At the r²SCAN level, BaSiO3 (barium metasilicate) [P-1, #2] shows an effective mass of holes in a direction inclined at 3° to [110] of 2.0 m₀, an effective mass of holes in a direction inclined at 7° to [1−10] of 19 m₀ and a mh at 6° to the (001) plane normal of 42 m₀.
At the r²SCAN level, HfCuGa2 [Cmcm, #63] shows an interband ε2 at 3 eV of 18 and an interband ε2 at 5 eV of 14.
According to r²SCAN, EuAu2Al2 [P4/nmm, #129] has a g(EF) of 0.64 per eV per atom.
At the r²SCAN level, Ti3Co5 [Cmmm, #65] shows a shear modulus G of 81.1 GPa, a Young's modulus E of 210 GPa, a ν of 0.30, a crystal density of 7.23 g/cm^3, an incompressibility K of 172 GPa and a universal anisotropic index of 0.15.
According to r²SCAN, CuCdAlS3 [Cm, #8] has an average Bader charge of Cu of 0.53 e, an average Bader charge of Cd of 0.93 e, an average Bader charge of Al of 2.33 e and an average Bader charge of S of -1.26 e.
According to r²SCAN, In5S7 [C2/m, #12] has a Fermi-level DOS projected onto In 5s orbitals (per eV per In atom) of 0.098, a Fermi-level DOS projected onto In 5p orbitals (per eV per In atom) of 0.026 and a Fermi-level DOS projected onto S 3p orbitals (per eV per S atom) of 0.053.
According to r²SCAN, CoNiAs [Pnma, #62] has a principal component of the electric field gradient at the cobalt site of -0.86 ×10²¹ V/m², a ηQ(Co) of 0.87, a magnitude of e²qQ/h at the Co site of 8.78 MHz, a highest nuclear quadrupole resonance frequency of cobalt of 1.73 MHz, a principal component of the electric field gradient at the nickel site of -2.50 ×10²¹ V/m² and a ηQ(Ni) of 0.67.
According to r²SCAN, Ba2AgAu6Sn [C2/m, #12] has an atomic volume of 26.1 A^3/atom.
According to HSE06, Ba2In5P5 [Pnma, #62] has a computed Eg (direct) of 0.86 eV and a bandgap calculated with spin–orbit coupling (SOC) of 0.86 eV.
According to r2SCAN+rVV10, NH4ZrF5·H2O [P2_1/c, #14] has a first-neighbor distance r(H–O) of 0.98 Å, a first-neighbor distance r(N–H) of 1.02 Å, a first-neighbor distance r(H–F) of 1.60 Å and a first-neighbor distance r(Zr–F) of 2.03 Å.
At the r²SCAN level, AgGa6 [P4/mmm, #123] shows a Fermi-level DOS projected onto Ag 4d orbitals (per eV per Ag atom) of 0.069, a Fermi-level DOS projected onto Ga 4s orbitals (per eV per Ga atom) of 0.097 and a Fermi-level DOS projected onto Ga 4p orbitals (per eV per Ga atom) of 0.26.
At the r²SCAN level, Y4SiSeS2 [P2/m, #10] shows a Fermi-level DOS projected onto Y 4d orbitals (per eV per Y atom) of 0.52, a Fermi-level DOS projected onto Si 3p orbitals (per eV per Si atom) of 0.12, a Fermi-level DOS projected onto Se 4p orbitals (per eV per Se atom) of 0.071 and a Fermi-level DOS projected onto S 3p orbitals (per eV per S atom) of 0.062.
According to r²SCAN, Ba2Sb2O7 [Imma, #74] has a bandgap pressure coefficient αP of 47.7 meV/GPa, a computed bandgap volume deformation potential αV of -6.65 eV, a computed aV (lowest direct gap) of -7.62 eV and an incompressibility K of 139 GPa.
At the r²SCAN level, HfCuGa [P6_3/mmc, #194] shows a bandwidth of hyperbolic dispersion of 0.00 eV and an average interband dielectric loss factor ε″ over the 800–2500 nm band of 15.
According to r²SCAN, Mg2CuZn [Cmcm, #63] has a plasma frequency of 6.08 eV, a √⟨v_F²⟩ of 10.1 ×10⁵ m/s, a λ × ρ0 of 14.4 ×10⁻¹⁶ Ω m², a lowest Drude plasma frequency of 5.08 eV, a maximum plasma frequency of 6.84 eV and a best-axis ρλ of 12.1 ×10⁻¹⁶ Ω m².
According to r²SCAN, SrIrSiO6 [P312, #149] has a shear modulus G of 57.4 GPa, a Young's modulus E of 149 GPa, a ν of 0.30, a crystal density of 5.85 g/cm^3, an incompressibility K of 115 GPa and a universal anisotropic index of 1.1.
According to r2SCAN+rVV10, Cs2Ni2PtSe4 [Fmmm, #69] has an effective mass of holes in the a direction of 1.1 m₀ and an effective hole mass parallel to b of 1.4 m₀.
At the HSE06 level, Ca3CoRhO6 [C2/c, #15] shows a computed band-gap energy of 1.53 eV.
According to r2SCAN+rVV10, RbKSc2Br8 [R-3, #148] has a formation energy of -1.88 eV/atom.
According to r²SCAN, Li3Sc3ZrS8 [R-3m] has an average electron effective mass of 0.75 m₀.
According to r2SCAN+U, CoPtO4 [Fdd2, #43] has an atomic volume of 9.8 A^3/atom.
At the r²SCAN level, Sc2NpPuO8 [Cmmm, #65] shows a net spin moment of 0.42 Bohr magnetons per atom.
According to r2SCAN + SOC, ZnCrF6 [R-3] has a chromium orbital moment m_orb for S ∥ c of -0.023 μB and a local orbital moment on Cr for spin quantisation along the a axis of -0.047 μB.
According to r²SCAN, Y4Ga2Ge5 [P2/m, #10] has an Y 4d orbital occupancy per atom of 2.1, an occupied Y 4d band centre relative to EF of -2.45 eV, a Ga 4s orbital occupancy per atom of 1.0, an occupied Ga 4s band centre relative to EF of -7.49 eV, a Ga 4p orbital occupancy per atom of 2.3 and an occupied Ga 4p band centre relative to EF of -3.41 eV.
At the r²SCAN level, HfTa2Ga [Cmcm, #63] shows an average Bader charge of Hf of 1.34 e, an average Bader charge of Ta of 0.11 e and an average Bader charge of Ga of -1.55 e.
According to r2SCAN+U, MgMnSiO5 [P-1, #2] has an elastic constant C24 of 26.3 GPa, an elastic constant C25 of 9.7 GPa, an elastic constant C26 of -39.4 GPa, an elastic constant C34 of -11.1 GPa, an elastic constant C35 of 16.2 GPa and an elastic constant C36 of -21.5 GPa.
At the r²SCAN level, La2Ni3P [Fmmm, #69] shows a P 3p orbital occupancy per atom of 3.8 and an occupied P 3p band centre relative to EF of -3.70 eV.
At the r²SCAN level, Ba2SrCa7 [Cmmm, #65] shows a plasma frequency of 1.37 eV, a √⟨v_F²⟩ of 2.24 ×10⁵ m/s, a λ × ρ0 of 69.1 ×10⁻¹⁶ Ω m², a lowest Drude plasma frequency of 0.55 eV, a maximum plasma frequency of 1.99 eV and a best-axis ρλ of 34.9 ×10⁻¹⁶ Ω m².
According to r²SCAN, La3Ir2Ge4 [C2/m, #12] has a mean Bader atomic volume of lanthanum of 22.4 Å^3, a mean Bader atomic volume of iridium of 23.3 Å^3 and a mean Bader atomic volume of germanium of 21.9 Å^3.
At the r²SCAN level, Sr5Au3 [I4/mcm, #140] shows a DOS at EF with SOC of 0.61 per eV per atom.
At the r2SCAN+U level, Zn2FeV3O8 [R-3m, #166] shows a Zn 3d orbital occupancy per atom of 9.9, a barycentre of the filled part of the Zn 3d band referenced to the valence band edge Ev of -6.16 eV, a Fe 3d orbital occupancy per atom of 5.7, a barycentre of the filled part of the Fe 3d band referenced to the valence band edge Ev of -6.92 eV, a V 3d orbital occupancy per atom of 3.1 and a barycentre of the filled part of the V 3d band referenced to the valence band edge Ev of -2.69 eV.
At the HSE06 level, Cu3Fe2(SeO3)6 [P2_1/c, #14] shows a computed band-gap energy of 3.41 eV.